{"formula": "a-SiO2 slab with 4.1 surface OH per nm²", "case": "(ethylcyclopentadienyl)(pyrrolyl)ruthenium adsorbed on a full inhibitor layer of bis(dimethylamino)dimethylsilane (bound by SiMe2(NMe2)2 + H* → SiC4H12N* + C2H7N; 2.1 per nm²), in-plane cell area 1.45 nm²", "xc": "transition-state theory on rev-vdW-DF2//r2SCAN+rVV10", "remark": "not checked against measurements; one patch of a glass that a learned potential made; the slab has a lower form; with estimated vibrations", "lg(k_des/s⁻¹), molecular desorption, T = 150 °C": 11.9}
{"formula": "hexagonal indium nitride", "case": "F at an interstitial site", "xc": "r²SCAN", "Bader charge of the F atom in charge state -1 [e]": -0.84}
{"formula": "atomic chlorine adsorbed on TiN(100) exposing both N and Ti atoms", "xc": "detailed balance with unit sticking on RPBE//rev-vdW-DF2", "remark": "the same calculation in rev-vdW-DF2 missed its lab check on binding energies", "log10 of the thermal desorption rate constant k_des in s⁻¹ at 200 °C": -24.0, "log10 of the thermal desorption rate constant k_des in s⁻¹ at 300 °C": -17.4, "log10 of the thermal desorption rate constant k_des in s⁻¹ at 400 °C": -12.7}
{"formula": "organosilicate glass (SiCOH) with one methyl group to three Si (modelled as Si30C10O55H30)", "case": "reaction Si-O + H2O → Si-OH + H-O of one molecule with one Si-O bond, at one 1.64 Å bond picked for a low transition state, with the attacked Si bonded to 3 O and 1 C, and the leaving O to 2 Si at an angle of 124° to the bond", "xc": "rev-vdW-DF2 on r2SCAN+rVV10 geometries", "remark": "the same calculation in r2SCAN+rVV10 missed its lab check on reaction energies; the glass is a bond-switching model", "ΔE_rxn (vs. free molecule + empty glass, negative = favourable) [eV]": -0.14}
{"formula": "product-side complex in the gas-phase protolytic ligand exchange TiCl4 + N2H4 → Ti(NH2NH)Cl3 + HCl", "case": "singlet state", "xc": "ωB97X-D3(BJ)", "entropy relative to the separated reactants at 298 K and 1 bar [J/(mol K)]": -130.2, "sum of Hirshfeld charges on the atoms of the first reactant [e]": -0.24}
{"formula": "amorphous InGaZnO4 cooled from the melt at 270 K/ps", "case": "O atom (bonded to 2 Ga and 1 Zn; 3.70 Å from the defect) at interstitial H (charge -1; as H on metal; nearest metals Ga at 1.8 Å, Zn at 1.8 Å, Zn at 2.0 Å, Ga at 2.7 Å and In at 3.5 Å)", "xc": "LAK on r2SCAN geometries", "remark": "such values missed their lab check; a learned potential made the glass; usually not the lowest form at this charge", "¹⁷O quadrupolar coupling constant C_Q [MHz]": 5.09}
{"formula": "gas-phase dissociation BCl2(NH3)⁻ (in loosely held pieces) → BCl(NH3)⁻ (as loosely held pieces) + Cl", "xc": "ωB97M-V//ωB97X-D3(BJ)", "remark": "not checked against measurements", "dissociation energy D_0 [eV]": 4.94}
{"formula": "the reaction Ir(CH2CHCH2)(CO)3* + O* → Ir(CH2CCH2)(CO)3* + OH* on Ir(111)", "xc": "harmonic transition-state theory on RPBE//rev-vdW-DF2", "remark": "the barrier may be far too high, as the path may not begin at the reactant's lowest pose", "log10(k_rev/s⁻¹) at 300 °C, per site at unit coverages": -1.8}
{"formula": "the reaction COH* → CO* + H* on Rh(111)", "xc": "harmonic transition-state theory on RPBE//rev-vdW-DF2", "log₁₀ of the forward rate constant kf (s⁻¹) at 200 °C": 3.1, "log₁₀ of the forward rate constant kf (s⁻¹) at 300 °C": 4.8, "log₁₀ of the forward rate constant kf (s⁻¹) at 400 °C": 6.0, "log10(k_rev/s⁻¹) at 300 °C, per site at unit coverages": -2.4}
{"formula": "hexagonal Mg3Cd", "sg": "P6_3/mmc", "case": "at the r2SCAN equilibrium geometry", "xc": "LAK", "G/A (ballistic) across (0001) [×10¹⁵ S/m²]": 0.469, "G/A (ballistic) across (10-10) [×10¹⁵ S/m²]": 0.514, "G/A (ballistic) across (11-20) [×10¹⁵ S/m²]": 0.530, "G/A (ballistic) across (10-11) [×10¹⁵ S/m²]": 0.519}
{"formula": "m-zirconia", "case": "vacancy on the Zr sublattice paired with H at an interstitial site, charge -3, atom: Zr with 7 O at 1.95 to 2.38 Å, 3.0 Å from the defect", "xc": "r2SCAN ΔSCF", "remark": "such values missed their lab check, which had only other elements", "ΔEB(Zr 3d) relative to the perfect crystal [eV]": -0.84, "Zr 3d BE shift due to initial-state effects, relative to the perfect lattice [eV]": -0.84, "final-state relaxation contribution to the Zr 3d BE shift from the perfect-lattice value [eV]": 0.00}
{"formula": "a-HfO2 slab with 6.7 surface OH per nm²", "case": "tetrakis(dimethylamido)hafnium adsorbed on a full inhibitor layer of trimethoxy(propyl)silane (bound by Si(nPr)(OMe)3 + H* → SiC5H13O2* + CH4O; 2.5 per nm²), less one molecule per cell,, surface cell area 1.19 nm², p = 10 Pa", "xc": "transition-state theory on r2SCAN+rVV10", "remark": "not checked against measurements; one patch of a glass that a learned potential made; with estimated vibrations", "log10 θ_mol,eq (fractional, non-reactive) at 250 °C": -7.2}
{"formula": "non-crystalline In-Ga oxide of metal composition In:Ga = 1:1", "case": "H atom (of a hydroxyl; nearest O at 0.980 and 1.88 Å; its O has Ga at 2.06 Å (which has 5 O), In at 2.25 Å (5 O)) at interstitial H (charge -1; as a hydroxyl; nearest metals Ga at 2.5 Å, In at 2.6 Å, Ga at 2.8 Å, In at 3.2 Å and In at 3.3 Å)", "xc": "r²SCAN", "remark": "such values missed their lab check, which had only other elements; a learned potential made the glass; metals trap two of the electrons, and in HSE06 such forms are almost never as stable as charge +1", "²H quadrupole coupling C_Q (eQV_zz/h) [MHz]": 0.250, "η (EFG)": 0.04}
{"formula": "a Ge dangling bond (backed by two Ge and one O) with added OH near the interface of SiO2 on Ge(001)", "case": "0.6 Å into the Ge from interface 1", "xc": "HISS", "remark": "one site in one model; the site was built around H, so may be tight; a lower structure may be missing; not checked against measurements", "passivation reaction energy (negative if exothermic) exchanging atoms with O2 molecules and H2 molecules (Fermi level at mid-gap of Ge) [eV]": -3.63, "passivation energy with H2O, releasing 1/2 H2 (negative if exothermic, Fermi level at Ge midgap) [eV]": -0.87}
{"formula": "Si(100)-2×1:H, with a single H on every dimer atom", "case": "full inhibitor layer of aniline (bound by aniline → C6H6N* + H*, opening a bond of the surface), in-plane cell area 1.18 nm², areal density of 3.4 molecules/nm²", "xc": "HSE06-D3(BJ)//r2SCAN+rVV10", "remark": "r2SCAN+rVV10 missed its lab check on layers' densities and losses; this layer may not form", "mean ΔEr per molecule [eV]": -0.70, "reaction energy for returning the most weakly bound molecule to the layer [eV]": -0.61}
{"formula": "amorphous Ga-Zn oxide (Ga:Zn = 1:2)", "case": "O atom (of a hydroxyl; neighbours Ga at 1.85 Å (which has 4 O), Zn at 1.97 Å (4 O); H at 1.010 Å; 1.01 Å from the defect) at interstitial H (charge -1; as a hydroxyl; nearest metals Zn at 2.4 Å, Ga at 2.4 Å, Zn at 2.4 Å, Zn at 2.7 Å and Zn at 2.7 Å)", "xc": "r2SCAN ΔSCF", "remark": "a learned potential made the glass; metals trap two of the electrons, and in HSE06 such forms are almost never as stable as charge +1; without the cell's charged background, about 0.2 eV higher per unit of positive charge", "O 1s BE shift vs. mean O BE of the defect-free film [eV]": 0.75}
{"formula": "V_O defect in amorphous In-Ga-Zn oxide, In/Ga/Zn = 5/1/6", "xc": "DD-PBE0 + transition-state theory with r2SCAN prefactors", "remark": "a learned potential made the glass; not checked against measurements", "sample-to-sample standard deviation of the diffusion activation energy, charge +2, 100–400 °C [eV]": 0.23}
{"formula": "oxidative addition reaction PtCl2(CO) + CH3CH2I → Pt(C2H5)Cl2I(CO) in the gas phase", "xc": "ωB97X-D3(BJ)", "r(C···I) in the product (cleaved bond) [Å]": 3.42, "product Mayer bond order for the broken carbon–iodine bond": 0.06, "length of the newly formed Pt–C bond in the product [Å]": 2.09, "Mayer bond order (MBO) of the newly formed Pt–C bond in the product": 0.82, "length of the newly formed Pt–I bond in the product [Å]": 2.58, "Mayer bond order (MBO) of the newly formed Pt–I bond in the product": 0.80}
{"formula": "gaseous GeMe(CF3)⁺", "case": "doublet, cation of: methyl(trifluoromethyl)germanium", "xc": "ωB97X-D3(BJ)", "shortest centre–ligand Ge–C bond distance [Å]": 1.926, "longest centre–ligand distance r_max(Ge–C) [Å]": 2.075, "θ_C-Ge-C [deg]": 114}
{"formula": "interstitial In in OH-containing a-SiO2 at one OH group per six Si", "case": "EF − E_VBM = Eg/2", "xc": "HSE06 on r2SCAN geometries", "remark": "not checked against measurements; the glass is a bond-switching model", "q of the most stable charge state [e]": 1}
{"formula": "isolated Cu adatom on Cu(111) with 0.25 ML of W substituted into the surface layer", "xc": "transition-state theory on PBEsol", "remark": "not checked against measurements; the added element's arrangement is assumed; the prefactor is assumed, and may be tenfold off", "exchange rate per path with a surface atom at 25 °C [s⁻¹]": 32000, "exchange rate per path with a surface atom at 100 °C [s⁻¹]": 1.2e+06, "exchange rate per path with a surface atom at 250 °C [s⁻¹]": 7.2e+07, "exchange rate per path with a surface atom at 400 °C [s⁻¹]": 7e+08}
{"formula": "AlN", "sg": "P63mc", "case": "(01-12) surface, wurtzite structure, 18.3 Å slab, relaxed in the 1×1 cell, a corrugated cut whose sides interlock by 0.61 Å, with N outermost on both sides, on one of the slab's two faces, for the N atom 1.22 Å below the outermost atom", "xc": "r²SCAN", "remark": "may depend on the slab's thickness", "atomic displacement along the outward surface normal from the bulk-truncated position [Å]": -0.02, "displacement parallel to the surface from the ideal bulk site [Å]": 0.32, "partial charge from Bader analysis [e]": -2.17, "shortest nitrogen-aluminum distance [Å]": 1.837, "atomic moment μat [μB]": 0.18}
{"formula": "S-decorated O vacancy near the interface of amorphous HfO2 on amorphous In2O3", "case": "0.6 angstroms inside the In2O3 (amorphous) from interface 1", "xc": "HSE", "remark": "one site in one model", "total spin magnetization in charge state 0 [μB]": 0.00, "shortest bond distance from the S atom, to a neighbouring In, charge state 0 [Å]": 2.402, "atomic charge of S in the intrinsic atomic orbital basis, charge state 0 [e]": -0.40}
{"formula": "gas-phase reaction Ni(allyl)(hfac) → Ni(allyl) + hfac", "case": "hfac: hexafluoroacetylacetonato", "xc": "ωB97M-V//PBE0-D3(BJ)", "remark": "not checked against measurements; unsure, as CCSD(T) disagrees", "bond dissociation energy at 298 K (as an enthalpy) [kJ mol⁻¹]": 469.8, "reaction free energy at 298 K and 1 bar [kJ mol⁻¹]": 404, "reaction free energy at 500 K and 1 bar [kJ mol⁻¹]": 357, "reaction free energy at 700 K and 1 bar [kJ mol⁻¹]": 311}